Compound; Symmetry; System; Functional; Remark; Magnetization M [μB per atom]
NpOS; P4/nmm; (100) surface, 3.7 Å film; DFT (PBEsol); -; 1.00
Fe3N2; Pnma; (001) surface, 16.5 Å film; DFT (PBEsol); -; 1.04
orthorhombic Mn3Si; No. 59; -; DFT (PBEsol); doubtful; 0.12
MnRhTe; -; (110) slab, thickness: approx. 11 Å, indexing: ordered cell; hybrid DFT (HSE06); -; 1.37
monoclinic ZrVSe4; No. 10; -; r2SCAN+D3(BJ); -; 0.19
monoclinic Hf2VSnS8; No. 10; atomically thin sheet, 2L; rVV10; -; 0.08
rutile MoO2; No. 136; -; DFT (LDA); -; 0.50
cubic HoB12; No. 225; -; OFR2; -; 0.29